AgAu6Sb (space group Fmmm); DFT-HSE06; theoretical band gap with spin-orbit coupling 0.00 eV
Pt6AlSn (space group P4/mmm); DFT-r2SCAN; theoretical band gap with spin-orbit coupling 0.00 eV
Ta6Mo5Co (space group Immm); DFT-r2SCAN; theoretical band gap with spin-orbit coupling 0.00 eV
IrPdAs (space group P4/nmm); DFT-HSE06; theoretical band gap with spin-orbit coupling 0.00 eV